Calculated properties

* P6₃/mmc WS₂(0001)/C2/m As₂Te₃(201) interface: r2SCAN+rVV10 with HSE06 band edges valence offset (film less substrate) -0.348 eV, conduction offset (film less substrate) 0.491 eV
* F-43m ZnS(100)/I4/mmm Ba₄Sb₂O(001) interface: r2SCAN+rVV10 with HSE06 band edges valence offset (film less substrate) -2.00 eV, conduction offset (film less substrate) 0.449 eV
* P6₃/mmc LiO(0001)/Pn-3m Cu₂O(111) interface: r2SCAN+rVV10 with HSE06 band edges valence offset (film less substrate) -0.179 eV, conduction offset (film less substrate) 2.23 eV
* P4/nmm LaOF(100)/I-42d CuGaS₂(101) interface: r2SCAN+rVV10 with HSE06 band edges valence offset (film less substrate) -2.42 eV, conduction offset (film less substrate) 1.79 eV
* I-42d AgGaS₂(101)/F-43m InP(110) interface, lattice match 2: r2SCAN+rVV10 with HSE06 band edges valence offset (film less substrate) -0.226 eV, conduction offset (film less substrate) 0.663 eV
* Cmce Ba₅Sb₄(100)/Fm-3m NaCl(100) interface: r2SCAN+rVV10 with HSE06 band edges valence offset (film less substrate) 4.28 eV, conduction offset (film less substrate) -1.70 eV
* Fm-3m KI(100)/I4/mmm Ba₂HfS₄(001) interface: r2SCAN+rVV10 with HSE06 band edges valence offset (film less substrate) -1.14 eV, conduction offset (film less substrate) 1.95 eV
* P4/nmm LaOF(101)/Cmm2 V₂MoO₈(010) interface: r2SCAN+rVV10 with HSE06 band edges valence offset (film less substrate) 0.233 eV, conduction offset (film less substrate) 4.68 eV
* Pnma PbBr₂(001)/P4mm BaTiO₃(100) interface, lattice match 2: r2SCAN+rVV10 with HSE06 band edges valence offset (film less substrate) 0.744 eV, conduction offset (film less substrate) 0.973 eV
* P-4m2 CdZnTe₂(100) [zincblende (110)]/I-42d CuInS₂(110) interface: r2SCAN+rVV10 with HSE06 band edges valence offset (film less substrate) 0.0543 eV, conduction offset (film less substrate) 0.395 eV
* Fm-3m LiI(110)/R-3c Al₂O₃(0001) interface, lattice match 2: r2SCAN+rVV10 with HSE06 band edges valence offset (film less substrate) 2.53 eV, conduction offset (film less substrate) -0.706 eV
* P4₂/mmc PtS(110)/Imma NiFe₂O₄(011) [spinel (111)] interface: r2SCAN+rVV10 with HSE06 band edges valence offset (film less substrate) 1.25 eV, conduction offset (film less substrate) 0.299 eV
* R-3m KLaO2(10-14) on R-3c Al2O3(11-23), fit 2: r2SCAN+rVV10 with HSE06 band edges valence offset (film less substrate) 0.745 eV, conduction offset (film less substrate) -2.32 eV
* P2₁/m HfS₃(001)/Cmc2₁ Al₄CO₄(110) interface: r2SCAN+rVV10 with HSE06 band edges valence offset (film less substrate) -0.0243 eV, conduction offset (film less substrate) -3.30 eV
* Pm-3m Ca3BiN(110) on Pa-3 PtP2(110): r2SCAN+rVV10 with HSE06 band edges valence offset (film less substrate) 1.20 eV, conduction offset (film less substrate) 0.147 eV
* P-4m2 InGaSb₂(100) [zincblende (110)]/Pnma InSbS₃(001) interface: r2SCAN+rVV10 with HSE06 band edges valence offset (film less substrate) 2.13 eV, conduction offset (film less substrate) 0.0879 eV
* I-42d CdSnP2(101) on P-3m1 Mg3Nb6O11(01-12): r2SCAN+rVV10 with HSE06 band edges valence offset (film less substrate) -0.0339 eV, conduction offset (film less substrate) -0.0164 eV
* F-43m BN(110)/Fm-3m Na₂S(110) interface, lattice match 2: r2SCAN+rVV10 with HSE06 band edges valence offset (film less substrate) -0.895 eV, conduction offset (film less substrate) 1.31 eV
* Fm-3m NaBr(100)/Pm-3m Na₃OCl(100) interface: r2SCAN+rVV10 with HSE06 band edges valence offset (film less substrate) -1.03 eV, conduction offset (film less substrate) 0.645 eV
* 4H SiC(10-10)/P6₃mc GaN(10-10) interface: r2SCAN+rVV10 with HSE06 band edges valence offset (film less substrate) 0.473 eV, conduction offset (film less substrate) 0.415 eV
* P2₁/c NdSe₂(100)/P6₃/mmc MoTe₂(0001) interface: r2SCAN+rVV10 with HSE06 band edges (remark: 4f levels left out) valence offset (film less substrate) -0.237 eV, conduction offset (film less substrate) -1.00 eV
* R-3m RbSmO₂(10-14)/F-43m GaAs(111)A interface, lattice match 2: r2SCAN+rVV10 with HSE06 band edges (remark: 4f levels left out) valence offset (film less substrate) -3.14 eV, conduction offset (film less substrate) 0.440 eV
* R3c ZnSnO3(11-20) on Pm-3m SrTiO3(110): r2SCAN+rVV10 with HSE06 band edges valence offset (film less substrate) -0.166 eV, conduction offset (film less substrate) -0.356 eV
* Pm-3m TlBr(100)/Pm-3m BaSnO₃(100) interface: r2SCAN+rVV10 with HSE06 band edges valence offset (film less substrate) 0.798 eV, conduction offset (film less substrate) 0.0638 eV
* F-43m AlP(110) on R-3m Ba2NF(10-14): r2SCAN+rVV10 with HSE06 band edges valence offset (film less substrate) -1.03 eV, conduction offset (film less substrate) -0.607 eV
* P4₂/mnm GeO₂(100)/Pm-3m BaSnO₃(100) interface: r2SCAN+rVV10 with HSE06 band edges valence offset (film less substrate) -0.192 eV, conduction offset (film less substrate) 0.974 eV
* I4/mmm Ca₄As₂O(001)/R-3m Ca₂AsI(10-14) interface: r2SCAN+rVV10 with HSE06 band edges valence offset (film less substrate) 0.0571 eV, conduction offset (film less substrate) -0.188 eV
* R-3m KErTe2(10-11) on F-43m InP(110): r2SCAN+rVV10 with HSE06 band edges (remark: 4f levels left out) valence offset (film less substrate) 0.209 eV, conduction offset (film less substrate) 0.473 eV
* R-3m NaInS₂(10-14)/P4mm BaTiO₃(100) interface: r2SCAN+rVV10 with HSE06 band edges valence offset (film less substrate) 0.784 eV, conduction offset (film less substrate) 0.304 eV
* R-3m RbLaSe₂(10-14)/I-42d CuGaS₂(101) interface: r2SCAN+rVV10 with HSE06 band edges valence offset (film less substrate) -0.480 eV, conduction offset (film less substrate) 0.207 eV
* Pmc2₁ InGaN₂(100) [wurtzite (11-20)]/Pnma CaSnO₃(010) interface: r2SCAN+rVV10 with HSE06 band edges valence offset (film less substrate) 1.75 eV, conduction offset (film less substrate) -0.867 eV
* Fm-3m LiH(100)/Fd-3m Si(111) interface, lattice match 2: r2SCAN+rVV10 with HSE06 band edges valence offset (film less substrate) -1.02 eV, conduction offset (film less substrate) 1.83 eV